Computed values

MgNi2P (space group Pnma), crystal structure from r²SCAN, lattice constants ordered c < b < a by HSE06 → mean Fermi velocity 4.61 ×10⁵ m/s
superlattice of alternating (111) layers of perovskite SrTiO3 and CaTiO3, 1 and 1 cation planes in turn, stress-free, space group Pmn21, pseudocubic axes a ≤ b ≤ c by r2SCAN+rVV10 (remark: this method missed its lab check; the cell is polar, so this may be a frozen ferroelectric's response; omits the quantum motion that keeps real SrTiO3 non-polar) → soft-mode frequency along a 62 cm-1, soft-mode frequency along b 81 cm-1, soft-mode frequency along c 81 cm-1, soft-mode share of the ionic permittivity along a 0.99, soft-mode share of the ionic permittivity along b 0.63, soft-mode share of the ionic permittivity along c 0.63
a-Si3N4 surface bearing 4.3 NH2 groups and 4.3 NH groups per nm², reaction CoCp(CO)2 → CoC7H5O2* (in which the surface's Si-N bond parts; CoCp(CO)2 = dicarbonyl(cyclopentadienyl)cobalt), 1.16 nm² supercell by rev-vdW-DF2//r2SCAN+rVV10 (remark: not checked against measurements; its edge-sharing tetrahedra may be unusually reactive; one patch of a glass that a learned potential made; the slab has a lower form) → reaction energy (from the separated reactants to the adsorbed products, with the surface annealed) -0.64 eV
reaction Mo(N(CH3)2)* → Mo* + N(CH3)2* on Si-terminated tetragonal MoSi2(112) by harmonic transition-state theory on r2SCAN+rVV10//rev-vdW-DF2 (remark: the same calculation in rev-vdW-DF2 missed its lab check on barriers; the saddle has no imaginary mode on a rigid slab; the barrier may be too low, as DFT didn't follow the whole path) → log10 of the forward rate constant in s⁻¹ (200 °C) 0.8, log10 of the forward rate constant in s⁻¹ (300 °C) 2.9, log10 of the forward rate constant in s⁻¹ (400 °C) 4.3, log10 of the backward rate constant in s⁻¹ (300 °C, per site at unit coverages) 4.9